Simulation summary

Pt₃TeSOSe₃ (space group Cm) by HSE06 hybrid DFT => calculated VBM–CBM gap 0.54 eV